* Fe6Al2O (Fm-3m, No. 225), parallel spins: LDA net magnetic moment μ 0.60 Bohr magnetons per atom